* Ge(100)-(2×1):Cl (one Cl per dimer atom) with 12.5 O per nm² adsorbed, periodic surface cell, 1.28 nm² in area: r2SCAN+rVV10 (remark: a rebuilt layer, which a real surface needn't reach; from a provisional projection) mean O-Ge ICOHP (added O bonded to 2 Ge, with at least one of those over 0.6 Å above it) -7.60 eV, mean O-Ge bond order ICOBI (added O bonded to 2 Ge, with at least one of those over 0.6 Å above it) 0.78